First-principles data

According to hybrid DFT (HSE06), Ti2FePdSb2 (space group I-42d) (at 2.5 GPa) has a change in volume of -1.563 %. According to HSE06+D3, C₁₀H₆Te₂ (space group P-1) has a calculated smallest direct gap of 2.913 eV and a hole mass (harmonic mean over directions) of 2.135 m_e. At the OFR2 level, IrBa (space group Pnma) shows a formation energy of -0.25 eV/atom. At the r²SCAN-L level, MnAu5 (space group Pmmn) (spins alternating (010) planes) shows a reflectance at 589 nm of 71.17 %, a refractive index at 589 nm of 1.639, an extinction coefficient at 589 nm of 3.971, a refractive index at 193 nm of 1.417 and an extinction coefficient at 193 nm of 1.459. At the vdW-DF level, PdIrLa (space group Imma) (biaxially strained by +4.5% in the (001) plane) shows a density of states within about 0.2 eV of the Fermi level of 0.587 states/eV per atom. At the hybrid DFT (HSE06) level, In4NP2Sb (space group P3m1) shows a density of states within about 0.2 eV of the Fermi level of 0.091 states/eV per atom. At the DFT (PBEsol) level, NiZr₃O (space group Cmcm) (biaxially strained by +1.5% in the (010) plane) shows a volume of 15.9 Å³/atom. At the DFT-LDA level, C₁₆H₁₂N₂O₈PtS₄ (space group P-1) (at 4 GPa) shows a calculated smallest direct gap of 1.075 eV. According to r²SCAN+D3(BJ), C₂H₂N₂S (space group Pnma) (at 8 GPa) has a density of 2.043 g/cm³, a mean distance to the nearest neighbour of 1.187 Å, a shortest distance from H to its first shell of neighbours of 1.010 Å, a longest distance from H to its first shell of neighbours of 1.020 Å and a change in volume of -28.47 %. According to DFT (r2SCAN), Pt₆MnZn₅ (space group Immm) (remark: not the ground state) has a magnetic moment of 0.37 μB/atom. According to DFT (PBEsol), HfCa₂S₄ (space group Pbam) has a transverse speed of sound in a polycrystal of 2.801 km/s and an elastic Debye temperature of 332.2 K. According to MS0, Ni₃Pt₃GeSi₂ (space group I-4m2) (at 2 GPa) has a calculated band gap of 0.00 eV. At the vdW-DF2 level, SnHfS₂Se₂ (space group P2/m) shows a density of states within about 0.2 eV of the Fermi level of 0.271 states/eV per atom. At the DFT (PBEsol) level, La2Ga2In2O (space group I4/mmm) (remark: doubtful: the average over energy may be far from the value at the Fermi level itself, and can even change the other way) shows a density of states within about 0.2 eV of the Fermi level of 0.639 states/eV per atom. At the DFT (r2SCAN) level, CdPbZr₄C₂ (space group P-6m2) shows a reflectance at 589 nm of 48.43 %, a refractive index at 589 nm of 2.688, an extinction coefficient at 589 nm of 2.692, a refractive index at 193 nm of 2.006 and an extinction coefficient at 193 nm of 2.201. At the SevenNet-l3i5 (machine-learned potential) level, GaZr₂B (space group R-3m) shows a volume of 17.9 Å³/atom.